Calculated properties

compound & system & functional & remark & result \\
\hline
HCOOH* dissociation to COOH* + H* on (CH3)3CN/Mo(110) with 1.7 (CH3)3CN species/nm² & surface cell area 1.75 nm² & rev-vdW-DF2 & this method missed its lab check on clean surfaces' barriers & activation energy (Ea) relative to the adsorbed reactant state 0.35 eV; reverse reaction barrier with respect to separately adsorbed products 0.89 eV \\
reaction Ir(C2H4)2(Cp)* → Ir(C2H4)2* + (Cp)* on Ir(111) precovered with 5.0 O per nm² & surface cell area 1.61 nm² & optB88-vdW//rev-vdW-DF2 & the same calculation in rev-vdW-DF2 missed its lab check on clean surfaces' barriers; the saddle is mainly another motion than the bond's breaking & activation energy (Ea) relative to the adsorbed reactant state 1.09 eV \\
Rh(acac)(CO)2* → Rh(acac)(CO)* + CO* on the Rh(100) surface & acac: acetylacetonate & RPBE//rev-vdW-DF2 & - & activation energy (Ea) relative to the adsorbed reactant state 0.20 eV; ETS relative to the gas-phase reactant -1.12 eV \\
the reaction Si2H6* → SiH3SiH2* + H* on Ru(10-15) precovered with 2.4 Me-amd per nm² & 1.69 nm² cell, Me-amd: N,N'-dimethylacetamidinate & optB88-vdW//rev-vdW-DF2 & the same calculation in rev-vdW-DF2 missed its lab check on clean surfaces' barriers; an adsorbate has partly split; an adsorbed state may be short-lived; it may split as it lands & activation energy (Ea) relative to the adsorbed reactant state 0.06 eV \\